First-principles data

[DFT (r2SCAN)] F4H2Rb2Si (C2/m, no. 12): Pugh's ductility index (B/G) = 2.09, longitudinal wave velocity = 3.49 km/s, vt = 1.89 km/s, average speed of sound = 2.11 km/s, θD = 255 K, minimum lattice contribution to the thermal conductivity = 0.67 W/(m·K)
[r2SCAN+rVV10] C6H8CoO4 (P2/c, no. 13): Pugh's ductility index (B/G) = 2.81, longitudinal wave velocity = 3.94 km/s, vt = 1.94 km/s, average speed of sound = 2.17 km/s, θD = 311 K, minimum lattice contribution to the thermal conductivity = 1.0 W/(m·K)
[r2SCAN+U] NiAsO3 (P1): Pugh's ductility index (B/G) = 2.04, longitudinal wave velocity = 5.72 km/s, vt = 3.11 km/s, average speed of sound = 3.47 km/s, θD = 452 K, minimum lattice contribution to the thermal conductivity = 1.3 W/(m·K)
[DFT (r2SCAN)] AlAsO4 (P3121): Pugh's ductility index (B/G) = 1.28, longitudinal wave velocity = 4.60 km/s, vt = 2.85 km/s, average speed of sound = 3.14 km/s, θD = 390 K, minimum lattice contribution to the thermal conductivity = 1.0 W/(m·K)
[r2SCAN+rVV10] Y4BiSb3 (Pm-3m) (remark: metallic, and in good metals electrons carry most of the heat): Pugh's ductility index (B/G) = 1.60, longitudinal wave velocity = 4.28 km/s, vt = 2.50 km/s, average speed of sound = 2.77 km/s, θD = 265 K, minimum lattice contribution to the thermal conductivity = 0.53 W/(m·K)
[r2SCAN+rVV10] C6H12Br2N4NiO2 (P21/c, no. 14): Pugh's ductility index (B/G) = 2.61, longitudinal wave velocity = 3.27 km/s, vt = 1.65 km/s, average speed of sound = 1.85 km/s, θD = 248 K, minimum lattice contribution to the thermal conductivity = 0.74 W/(m·K)
[DFT (r2SCAN)] Cu2SSe3 (Pm, no. 6) (remark: metallic, and in good metals electrons carry most of the heat): Pugh's ductility index (B/G) = 2.64, longitudinal wave velocity = 4.40 km/s, vt = 2.21 km/s, average speed of sound = 2.47 km/s, θD = 277 K, minimum lattice contribution to the thermal conductivity = 0.69 W/(m·K)
[DFT (r2SCAN)] Ag2Pd2Zn (I4/mmm, no. 139) (remark: metallic, and in good metals electrons carry most of the heat): Pugh's ductility index (B/G) = 3.02, longitudinal wave velocity = 4.26 km/s, vt = 2.04 km/s, average speed of sound = 2.30 km/s, θD = 275 K, minimum lattice contribution to the thermal conductivity = 0.75 W/(m·K)
[DFT (r2SCAN)] Ca2PdAl3 (P63/mmc) (remark: metallic, and in good metals electrons carry most of the heat): Pugh's ductility index (B/G) = 1.41, longitudinal wave velocity = 6.22 km/s, vt = 3.76 km/s, average speed of sound = 4.15 km/s, θD = 455 K, minimum lattice contribution to the thermal conductivity = 1.0 W/(m·K)
[DFT (r2SCAN)] Ge4Pt2Rh (C2/m, no. 12) (remark: metallic, and in good metals electrons carry most of the heat): Pugh's ductility index (B/G) = 2.02, longitudinal wave velocity = 4.61 km/s, vt = 2.52 km/s, average speed of sound = 2.81 km/s, θD = 326 K, minimum lattice contribution to the thermal conductivity = 0.82 W/(m·K)
[DFT (r2SCAN)] Al8CrIr2 (Immm, no. 71) (remark: metallic, and in good metals electrons carry most of the heat): Pugh's ductility index (B/G) = 1.52, longitudinal wave velocity = 6.39 km/s, vt = 3.78 km/s, average speed of sound = 4.19 km/s, θD = 508 K, minimum lattice contribution to the thermal conductivity = 1.3 W/(m·K)
[DFT (r2SCAN)] Cu2S4ZnZr (I-42m, no. 121): Pugh's ductility index (B/G) = 4.32, longitudinal wave velocity = 4.92 km/s, vt = 2.07 km/s, average speed of sound = 2.34 km/s, θD = 257 K, minimum lattice contribution to the thermal conductivity = 0.69 W/(m·K)
[DFT (r2SCAN)] MgN2Zr (I41/amd, no. 141): Pugh's ductility index (B/G) = 1.39, longitudinal wave velocity = 8.63 km/s, vt = 5.23 km/s, average speed of sound = 5.78 km/s, θD = 764 K, minimum lattice contribution to the thermal conductivity = 2.1 W/(m·K)
[DFT (r2SCAN)] CrMnN2 (P63/mmc, no. 194) (remark: metallic, and in good metals electrons carry most of the heat): Pugh's ductility index (B/G) = 1.59, longitudinal wave velocity = 7.74 km/s, vt = 4.53 km/s, average speed of sound = 5.02 km/s, θD = 722 K, minimum lattice contribution to the thermal conductivity = 2.2 W/(m·K)
[DFT (r2SCAN)] Fe5Pd7 (C2/m, no. 12) (remark: metallic, and in good metals electrons carry most of the heat): Pugh's ductility index (B/G) = 3.19, longitudinal wave velocity = 4.96 km/s, vt = 2.33 km/s, average speed of sound = 2.63 km/s, θD = 324 K, minimum lattice contribution to the thermal conductivity = 0.92 W/(m·K)
[DFT (r2SCAN)] CaPd2Sb2 (P4/nmm) (remark: metallic, and in good metals electrons carry most of the heat): Pugh's ductility index (B/G) = 6.89, longitudinal wave velocity = 3.76 km/s, vt = 1.31 km/s, average speed of sound = 1.49 km/s, θD = 157 K, minimum lattice contribution to the thermal conductivity = 0.44 W/(m·K)
[r2SCAN+rVV10] TlSe-type GaInTe2 (I4/mcm, no. 140): Pugh's ductility index (B/G) = 1.52, longitudinal wave velocity = 2.79 km/s, vt = 1.65 km/s, average speed of sound = 1.83 km/s, θD = 176 K, minimum lattice contribution to the thermal conductivity = 0.35 W/(m·K)
[DFT (r2SCAN)] Hf2YZn9 (R-3m, no. 166) (remark: metallic, and in good metals electrons carry most of the heat): Pugh's ductility index (B/G) = 1.75, longitudinal wave velocity = 4.63 km/s, vt = 2.63 km/s, average speed of sound = 2.93 km/s, θD = 344 K, minimum lattice contribution to the thermal conductivity = 0.86 W/(m·K)
[DFT (r2SCAN)] CuFeO3SSr2 (P4/nmm, no. 129): Pugh's ductility index (B/G) = 1.83, longitudinal wave velocity = 5.77 km/s, vt = 3.24 km/s, average speed of sound = 3.61 km/s, θD = 438 K, minimum lattice contribution to the thermal conductivity = 1.1 W/(m·K)
[DFT (r2SCAN)] C4Hf8N (R-3m, no. 166) (remark: metallic, and in good metals electrons carry most of the heat): Pugh's ductility index (B/G) = 1.92, longitudinal wave velocity = 4.73 km/s, vt = 2.63 km/s, average speed of sound = 2.92 km/s, θD = 353 K, minimum lattice contribution to the thermal conductivity = 0.91 W/(m·K)
[DFT (r2SCAN)] AgAu2Y (Fm-3m, no. 225) (remark: metallic, and in good metals electrons carry most of the heat): Pugh's ductility index (B/G) = 6.63, longitudinal wave velocity = 3.17 km/s, vt = 1.12 km/s, average speed of sound = 1.28 km/s, θD = 140 K, minimum lattice contribution to the thermal conductivity = 0.41 W/(m·K)
[DFT (r2SCAN)] FeHf8Te6 (Pmmn, no. 59) (remark: metallic, and in good metals electrons carry most of the heat): Pugh's ductility index (B/G) = 1.64, longitudinal wave velocity = 3.46 km/s, vt = 2.00 km/s, average speed of sound = 2.22 km/s, θD = 226 K, minimum lattice contribution to the thermal conductivity = 0.49 W/(m·K)
[DFT (r2SCAN)] Ca4N4Si (P-1, no. 2): Pugh's ductility index (B/G) = 2.26, longitudinal wave velocity = 7.15 km/s, vt = 3.78 km/s, average speed of sound = 4.22 km/s, θD = 516 K, minimum lattice contribution to the thermal conductivity = 1.4 W/(m·K)
[r2SCAN+rVV10] La4SeSnTe2 (P2/m, no. 10) (remark: metallic, and in good metals electrons carry most of the heat): Pugh's ductility index (B/G) = 1.86, longitudinal wave velocity = 4.00 km/s, vt = 2.24 km/s, average speed of sound = 2.49 km/s, θD = 231 K, minimum lattice contribution to the thermal conductivity = 0.46 W/(m·K)
[DFT (r2SCAN)] Al10Rh2Sr (Cmcm, no. 63) (remark: metallic, and in good metals electrons carry most of the heat): Pugh's ductility index (B/G) = 1.42, longitudinal wave velocity = 7.00 km/s, vt = 4.22 km/s, average speed of sound = 4.66 km/s, θD = 545 K, minimum lattice contribution to the thermal conductivity = 1.3 W/(m·K)
[DFT (r2SCAN)] AsCoPt5 (P4/mmm, no. 123) (remark: metallic, and in good metals electrons carry most of the heat): Pugh's ductility index (B/G) = 2.86, longitudinal wave velocity = 4.33 km/s, vt = 2.12 km/s, average speed of sound = 2.38 km/s, θD = 283 K, minimum lattice contribution to the thermal conductivity = 0.76 W/(m·K)
[DFT (r2SCAN)] Ag2SrZn9 (R-3m, no. 166) (remark: metallic, and in good metals electrons carry most of the heat): Pugh's ductility index (B/G) = 2.15, longitudinal wave velocity = 4.14 km/s, vt = 2.22 km/s, average speed of sound = 2.48 km/s, θD = 291 K, minimum lattice contribution to the thermal conductivity = 0.74 W/(m·K)
[DFT (r2SCAN)] F5H4K (I41/a, no. 88): Pugh's ductility index (B/G) = 2.12, longitudinal wave velocity = 3.55 km/s, vt = 1.91 km/s, average speed of sound = 2.13 km/s, θD = 275 K, minimum lattice contribution to the thermal conductivity = 0.77 W/(m·K)
[r2SCAN+U] Co2FeO6Sn (R3, no. 146): Pugh's ductility index (B/G) = 2.22, longitudinal wave velocity = 7.14 km/s, vt = 3.79 km/s, average speed of sound = 4.23 km/s, θD = 579 K, minimum lattice contribution to the thermal conductivity = 1.7 W/(m·K)
[DFT (r2SCAN)] AgZn6Ga2 (Immm) (remark: metallic, and in good metals electrons carry most of the heat): Pugh's ductility index (B/G) = 2.07, longitudinal wave velocity = 4.13 km/s, vt = 2.24 km/s, average speed of sound = 2.50 km/s, θD = 293 K, minimum lattice contribution to the thermal conductivity = 0.74 W/(m·K)
[DFT (r2SCAN)] La3Y2Sn3 (P63/mcm) (remark: metallic, and in good metals electrons carry most of the heat): Pugh's ductility index (B/G) = 1.57, longitudinal wave velocity = 3.94 km/s, vt = 2.31 km/s, average speed of sound = 2.56 km/s, θD = 240 K, minimum lattice contribution to the thermal conductivity = 0.47 W/(m·K)
[r2SCAN+U] CoLi2Mn3O8 (R-3m, no. 166): Pugh's ductility index (B/G) = 1.80, longitudinal wave velocity = 7.03 km/s, vt = 3.97 km/s, average speed of sound = 4.42 km/s, θD = 612 K, minimum lattice contribution to the thermal conductivity = 1.8 W/(m·K)